First-principles data

Ni$_{2}$Mn(116) (#141) was studied in r2SCAN meta-GGA (remark: on (116), next to Mn and Ni), where its adsorption energy ΔE$_{ads}$ of CH$_{4}$ dissociated into neighboring fragments, calculated with r2SCAN equals -0.39 eV. tetragonal Ni$_{3}$Ta(112) was studied in r2SCAN meta-GGA (remark: on (112), next to Ni and Ta), where its adsorption energy ΔE$_{ads}$ of CH$_{4}$ dissociated into neighboring fragments, calculated with r2SCAN equals -0.63 eV. SnCdCu$_{2}$Te$_{3}$S(010) (#8) was studied in r2SCAN meta-GGA (remark: on (010), C next to Cd and Cu, H to Cu and Te), where its adsorption energy ΔE$_{ads}$ of CH$_{4}$ dissociated into neighboring fragments, calculated with r2SCAN equals 1.41 eV. Within r2SCAN meta-GGA, Sn$_{3}$CuK(101) (#107) (remark: on the second side of (101), C next to Cu and K, H to Cu and Sn) is found to have an adsorption energy ΔE$_{ads}$ of CH$_{4}$ dissociated into neighboring fragments, calculated with r2SCAN of 1.16 eV. TiScGe(001) (#139) was studied in r2SCAN meta-GGA (remark: on (001), next to Sc), where its adsorption energy ΔE$_{ads}$ of CH$_{4}$ dissociated into neighboring fragments, calculated with r2SCAN equals 0.59 eV. Zn₁₆PdDy₂(0001) surface (R3m, rhombohedral) was studied in r2SCAN meta-GGA (remark: on the DyZn3 side of (0001), next to Dy and Zn), where its adsorption energy ΔE$_{ads}$ of CH$_{4}$ dissociated into neighboring fragments, calculated with r2SCAN equals 0.01 eV. Within r2SCAN meta-GGA, alpha-tricadmium diphosphide(101) (#137) (remark: on (101), C next to Cd, H to P) is found to have an adsorption energy ΔE$_{ads}$ of CH$_{4}$ dissociated into neighboring fragments, calculated with r2SCAN of 0.61 eV. The (100) surface of cobalt(II) orthosilicate (Co$_{2}$SiO$_{4}$) (#62) was studied in r2SCAN meta-GGA (remark: on (100), next to Co), where its adsorption energy ΔE$_{ads}$ of CH$_{4}$ dissociated into neighboring fragments, calculated with r2SCAN equals 1.48 eV. The (211) surface of SmPt3S4 (Pm-3n) was studied in r2SCAN meta-GGA (remark: on (211), nearest to Pt), where its adsorption energy ΔE$_{ads}$ of CH$_{4}$ dissociated into neighboring fragments, calculated with r2SCAN equals -0.16 eV. Within r2SCAN meta-GGA, Ni$_{7}$Fe$_{2}$Tb$_{3}$(0001) (#166) (remark: on (0001), next to Ni and Tb) is found to have an adsorption energy ΔE$_{ads}$ of CH$_{4}$ dissociated into neighboring fragments, calculated with r2SCAN of -0.87 eV. AlGa$_{2}$Ti(111) (#123) was studied in r2SCAN meta-GGA (remark: on (111), C next to Ti, H to Al and Ti), where its adsorption energy ΔE$_{ads}$ of CH$_{4}$ dissociated into neighboring fragments, calculated with r2SCAN equals 1.18 eV. Within r2SCAN meta-GGA, VScGe(001) (#139) (remark: on (001), next to Sc) is found to have an adsorption energy ΔE$_{ads}$ of CH$_{4}$ dissociated into neighboring fragments, calculated with r2SCAN of 1.26 eV. Within r2SCAN meta-GGA, AlMnZr(100) (#38) (remark: on the MnAl2 side of (100), C next to Al and Mn, H to Mn and Zr) is found to have an adsorption energy ΔE$_{ads}$ of CH$_{4}$ dissociated into neighboring fragments, calculated with r2SCAN of 0.17 eV. Within r2SCAN meta-GGA, the (110) surface of Sc4TiCo5 (P4/mmm) (remark: on (110), next to Co and Sc) is found to have an adsorption energy ΔE$_{ads}$ of CH$_{4}$ dissociated into neighboring fragments, calculated with r2SCAN of -1.25 eV. Ga₄PtSm(010) surface (Cmcm, orthorhombic) was studied in r2SCAN meta-GGA (remark: on (010), next to Ga and Sm), where its adsorption energy ΔE$_{ads}$ of CH$_{4}$ dissociated into neighboring fragments, calculated with r2SCAN equals 0.17 eV. Al$_{2}$Cu$_{4}$Sr(100) (#140) was studied in r2SCAN meta-GGA (remark: on (100), C next to Al and Sr, H to Cu and Sr), where its adsorption energy ΔE$_{ads}$ of CH$_{4}$ dissociated into neighboring fragments, calculated with r2SCAN equals -0.45 eV. Ga$_{2}$TeSe$_{2}$(110) (#109) was studied in r2SCAN meta-GGA (remark: on (110), C next to Ga, H to Se), where its adsorption energy ΔE$_{ads}$ of CH$_{4}$ dissociated into neighboring fragments, calculated with r2SCAN equals 0.45 eV. Mn$_{2}$NiS$_{4}$(100) (#227) was studied in r2SCAN meta-GGA (remark: on the second side of (100), C next to Mn, H to S), where its adsorption energy ΔE$_{ads}$ of CH$_{4}$ dissociated into neighboring fragments, calculated with r2SCAN equals 1.53 eV. The (211) surface of DyReB4 (Pbam) was studied in r2SCAN meta-GGA (remark: on (211), nearest to B and Re), where its adsorption energy ΔE$_{ads}$ of CH$_{4}$ dissociated into neighboring fragments, calculated with r2SCAN equals -0.43 eV. The (110) surface of Sc4Ni3Ir (Im-3m) was studied in r2SCAN meta-GGA (remark: on the ScNi side of (110), next to Ni and Sc), where its adsorption energy ΔE$_{ads}$ of CH$_{4}$ dissociated into neighboring fragments, calculated with r2SCAN equals -0.75 eV. Within r2SCAN meta-GGA, Ga$_{2}$InAg$_{3}$Se$_{6}$(110) (#82) (remark: on the Ag3In2GaSe6 side of (110), C next to Ga, H to Se) is found to have an adsorption energy ΔE$_{ads}$ of CH$_{4}$ dissociated into neighboring fragments, calculated with r2SCAN of 0.65 eV. Within r2SCAN meta-GGA, Zn$_{16}$PdY$_{2}$(0001) (#160) (remark: on the YZn3 side of (0001), next to Y and Zn) is found to have an adsorption energy ΔE$_{ads}$ of CH$_{4}$ dissociated into neighboring fragments, calculated with r2SCAN of -0.03 eV. Within r2SCAN meta-GGA, InAgTeSe(012) (#24) (remark: on (012), C next to In, H to Se) is found to have an adsorption energy ΔE$_{ads}$ of CH$_{4}$ dissociated into neighboring fragments, calculated with r2SCAN of 0.51 eV. Within r2SCAN meta-GGA, In$_{5}$As$_{3}$Se$_{3}$(110) (#25) (remark: on (110), C next to In, H to Se) is found to have an adsorption energy ΔE$_{ads}$ of CH$_{4}$ dissociated into neighboring fragments, calculated with r2SCAN of 0.54 eV.